First-principles data

r2SCAN on HSE06 geometries gives magnesium at a substitutional site in diamond cubic Si (charge -1, spin 1/2, about C3v symmetry, nucleus: Si with 4 Si at 2.34 to 2.36 Å, 6.17 Å from the atom with the most spin, mean of 3 alike) (remark: the isotropic part lacks core polarization) an isotropic ²⁹Si hyperfine coupling a of -6.81 MHz and an axial ²⁹Si hyperfine coupling b (A∥ = a + 2b) of -2.61 MHz.

PBEsol on HSE06 geometries predicts that silicon-site zinc in 4H-SiC [P6<sub>3</sub>mc, no. 186] (4H polytype, charge 0, spin 1, on the hexagonal site of Si, about Cs symmetry, nucleus: Si with 4 C at 1.85 to 1.89 Å, 1.85 Å from the atom with the most spin, mean of 2 alike) (remark: the isotropic part lacks core polarization) has an isotropic ²⁹Si hyperfine coupling a of 5.80 MHz and an axial ²⁹Si hyperfine coupling b (A∥ = a + 2b) of -0.44 MHz.